Simulation summary

Within the study of adsorption in BEEF-vdW (on RPBE's structures), the (11-20) surface plane of hexagonal Cu2GaHf in P6_3/mmc is found to have a spread of the adsorption energy of OH over BEEF-vdW's ensemble of 0.20 eV, a spread of the adsorption energy of Cl over BEEF-vdW's ensemble of 0.17 eV and a spread of the adsorption energy of Cl less that of OH over BEEF-vdW's ensemble of 0.06 eV.
The (001) surface plane of tetragonal Ge2Ti3Zr in I4mm was studied in the study of adsorption in BEEF-vdW (on RPBE's structures), where its spread of the adsorption energy of OH over BEEF-vdW's ensemble equals 0.25 eV, its spread of the adsorption energy of Cl over BEEF-vdW's ensemble equals 0.30 eV and its spread of the adsorption energy of Cl less that of OH over BEEF-vdW's ensemble equals 0.14 eV.
Within the study of adsorption in BEEF-vdW (on RPBE's structures), the (10-10) surface of LaNi2Cu3 in P6/mmm is found to have a spread of the adsorption energy of OH over BEEF-vdW's ensemble of 0.32 eV, a spread of the adsorption energy of Cl over BEEF-vdW's ensemble of 0.23 eV and a spread of the adsorption energy of Cl less that of OH over BEEF-vdW's ensemble of 0.12 eV.
The (0001) surface plane of trigonal DyMg5Sb4 in P-3m1 was studied in the study of adsorption in BEEF-vdW (on RPBE's structures), where its spread of the adsorption energy of OH over BEEF-vdW's ensemble equals 0.52 eV, its spread of the adsorption energy of Cl over BEEF-vdW's ensemble equals 0.42 eV and its spread of the adsorption energy of Cl less that of OH over BEEF-vdW's ensemble equals 0.12 eV.
The (111) surface plane of cubic LiPd3 in Pm-3m (slab: large) was studied in the study of adsorption in BEEF-vdW (on RPBE's structures), where its spread of the adsorption energy of OH over BEEF-vdW's ensemble equals 0.25 eV.
Within the study of adsorption in BEEF-vdW (on RPBE's structures), the (102) surface of CdGa2SnAs4 in I-42m is found to have a spread of the adsorption energy of OH over BEEF-vdW's ensemble of 0.20 eV, a spread of the adsorption energy of OOH over BEEF-vdW's ensemble of 0.35 eV and a spread of the adsorption energy of OH less that of OOH over BEEF-vdW's ensemble of 0.19 eV.
Within the study of adsorption in BEEF-vdW (on RPBE's structures), the (301) surface plane of tetragonal CuMn2Pd6 in P4_2/mnm is found to have a spread of the adsorption energy of OH over BEEF-vdW's ensemble of 0.37 eV.
Within the study of adsorption in BEEF-vdW (on RPBE's structures), the (110) surface plane of orthorhombic CuErNi in Imma is found to have a spread of the adsorption energy of OH over BEEF-vdW's ensemble of 0.34 eV, a spread of the adsorption energy of Cl over BEEF-vdW's ensemble of 0.27 eV and a spread of the adsorption energy of Cl less that of OH over BEEF-vdW's ensemble of 0.11 eV.
The (001) surface plane of orthorhombic Cu5Ga3Sc2 in Cmc2_1 was studied in the study of adsorption in BEEF-vdW (on RPBE's structures), where its spread of the adsorption energy of OH over BEEF-vdW's ensemble equals 0.31 eV, its spread of the adsorption energy of Cl over BEEF-vdW's ensemble equals 0.16 eV and its spread of the adsorption energy of Cl less that of OH over BEEF-vdW's ensemble equals 0.27 eV.
Within the study of adsorption in BEEF-vdW (on RPBE's structures), the (210) surface of orthorhombic TiNiSi in Pnma (slab: large) is found to have a spread of the adsorption energy of OH over BEEF-vdW's ensemble of 0.22 eV.